Within r2SCAN+U, Ca6Ni5O15 in P21 (at 300 K) is found to have a 3rd-order/2nd-order force ratio in percent for thermal displacements with classical statistics of 15, a percent of heat-carrying phonon scattering due to four-phonon processes of 7 and a wave-like tunneling share of κL in percent of 23.
Within r2SCAN, YAgGe in F-43m (at 300 K) is found to have a 3rd-order/2nd-order force ratio in percent for thermal displacements with classical statistics of 16, a percent of heat-carrying phonon scattering due to four-phonon processes of 12 and a wave-like tunneling share of κL in percent of 2.
Within r2SCAN+U, MgV2O5 in Cmcm, No. 63 (calculated at 600 K) is found to have a 3rd-order/2nd-order force ratio in percent for thermal displacements with classical statistics of 21, a percent of heat-carrying phonon scattering due to four-phonon processes of 28 and a wave-like tunneling share of κL in percent of 20.
Cd4Be3Si3O12S in P-43n, No. 218 (calculated at 600 K) was studied in r2SCAN, where its 3rd-order/2nd-order force ratio in percent for thermal displacements with classical statistics equals 20, its percent of heat-carrying phonon scattering due to four-phonon processes equals 12 and its wave-like tunneling share of κL in percent equals 19.